{"formula": "Cd4ZnS3Se2", "sg": "R3m", "xc": "HSE06", "theoretical Eg (direct) [eV]": 1.756}
{"formula": "Mn2N", "sg": "Pnnm", "xc": "r²SCAN", "lowest Γ-point phonon frequency excluding acoustic modes (imaginary reported as negative) [1/cm]": 190.5}
{"formula": "Ga₂Te₃", "sg": "R3̄m", "case": "lattice fixed to that of In₂Te₃", "xc": "HSE06", "theoretical electronic band gap [eV]": 0.0, "measured": "unstrained Ga2Te3 (sphalerite, F-43m): band gap = 1.35 eV (298 K)"}
{"formula": "AgScTe2", "sg": "P-4m2", "xc": "LDA", "cell volume per atom [A^3/atom]": 32}
{"formula": "CaPbF6", "sg": "Fm-3m", "case": "at 2 GPa", "xc": "r²SCAN", "lowest Γ-point phonon frequency excluding acoustic modes (imaginary reported as negative) [1/cm]": -61.70, "average ε∞": 1.985, "directionally averaged long-wavelength refractive index": 1.409, "Δn (ne − no)": 0.000}
{"formula": "HfZr2TaN4", "sg": "P3m1", "xc": "r²SCAN", "electrical resistivity at 300 K [μΩ·cm]": 35}
{"formula": "Y₃Ag₂Al", "sg": "P4/mmm", "xc": "PBEsol", "in-plane ρ0 × λ (⊥ c) [10⁻¹⁶ Ω m²]": 19.22, "ρλ figure of merit for c-axis transport [10⁻¹⁶ Ω m²]": 30.60, "ν (Hill average)": 0.306, "longitudinal acoustic velocity (polycrystalline average) [km/s]": 4.346, "shear sound speed (polycrystalline) [km/s]": 2.297, "θD from elastic constants [K]": 269.1}
{"formula": "LaNiAl₃", "sg": "I4̄m2", "case": "lattice fixed to that of LaNiGa₃", "xc": "LAK", "near-Fermi-level density of states (DOS, window half-width ≈ 0.2 eV) [states/eV per atom]": 0.494}
{"formula": "Cu₂SnS₃", "sg": "Imm2", "case": "external pressure of 3 GPa", "xc": "HSE06", "lowest Γ-point phonon frequency excluding acoustic modes (imaginary reported as negative) [1/cm]": 61.86}
{"formula": "ZnPbP₂", "sg": "P4̄m2", "xc": "PET-MAD-S 1.6 (machine-learned potential)", "K0 [GPa]": 64}
{"formula": "Pb2CdSnTe4", "sg": "R3m", "xc": "OFR2", "formation energy from the elements [eV per atom]": -0.4}
{"formula": "In2P3N5", "sg": "I-4m2", "case": "at 2 GPa", "xc": "PET-OMat-S (machine-learned potential)", "lowest Γ-point phonon frequency excluding acoustic modes (imaginary reported as negative) [1/cm]": -446.1}
{"formula": "Zr₂S", "sg": "P3̄m1", "xc": "PBEsol", "formation energy from the elements [eV per atom]": -1.2}
{"formula": "BaMgAlSn2", "sg": "I-4m2", "case": "+0.75% shear strain between [001] and [100]", "xc": "PBEsol", "near-Fermi-level density of states (DOS, window half-width ≈ 0.2 eV) [states/eV per atom]": 0.398, "elastic strain energy [meV atom⁻¹]": 0.085, "tangential stress [GPa]": 0.123}
{"formula": "CaAg2Se2", "sg": "P-3m1", "xc": "PBEsol", "stiffness matrix element C13 [GPa]": 42.60, "stiffness matrix element C33 [GPa]": 89.71, "stiffness matrix element C44 [GPa]": 25.71, "ν (Hill average)": 0.324, "longitudinal acoustic velocity (polycrystalline average) [km/s]": 3.882, "shear sound speed (polycrystalline) [km/s]": 1.980}
{"formula": "Au₃SeF₂", "sg": "Immm", "xc": "r²SCAN+SOC", "formation energy from the elements [eV per atom]": -0.4}
{"formula": "MgLuPt₂Al₂", "sg": "P3̄m1", "case": "lattice fixed to that of MgLaPt₂Al₂", "xc": "r²SCAN+rVV10", "near-Fermi-level density of states (DOS, window half-width ≈ 0.2 eV) [states/eV per atom]": 0.474}
{"formula": "CdGa₂S₃Se", "sg": "P1", "xc": "PBEsol", "harmonic mean of the directional hole effective masses [m₀]": 0.422}
{"formula": "Ge₃C", "sg": "P6̄m2", "xc": "optB86b-vdW", "remark": "doubtful: it includes the strain energy of another functional's geometry", "formation energy from the elements [eV per atom]": 0.6}
{"formula": "Ti₂TaAl₃", "sg": "P3̄m1", "xc": "PBEsol", "lowest Γ-point phonon frequency excluding acoustic modes (imaginary reported as negative) [1/cm]": 109.9, "basal-plane ρe-ph at 300 K [μΩ·cm]": 42.04, "phonon contribution to the c-axis resistivity at 300 K [μΩ·cm]": 32.78, "electron-phonon interaction constant lambda": 0.412, "300 K electron mean free path [nm]": 4.204}
{"formula": "Mn₂InGa₂", "sg": "Cmmm", "xc": "PBEsol", "remark": "not the ground state", "theoretical electronic band gap [eV]": 0.0}
{"formula": "Ti2NbSb", "sg": "Ama2", "xc": "TM", "remark": "doubtful: it includes the strain energy of another functional's geometry", "formation energy from the elements [eV per atom]": -0.5}
{"formula": "La₄N₂S₃", "sg": "C2/c", "case": "uniaxially strained by +1.5% along [010]", "xc": "r²SCAN", "remark": "without LO-TO splitting", "highest-frequency Γ mode without LO–TO splitting [1/cm]": 536}
{"formula": "Cd₂P₂O₇", "sg": "C2/m", "xc": "r²SCAN", "density ρ [g/cm^3]": 4.822, "mean NN distance [angstrom]": 1.658, "a-axis lattice constant [angstrom]": 6.826, "lattice constant b [angstrom]": 8.910, "unit-cell edge length c [angstrom]": 4.607, "conventional-cell β [deg]": 101.4, "measured": "Cd2P2O7 (P-1): density = 4.965 g/cm³ (288 K)"}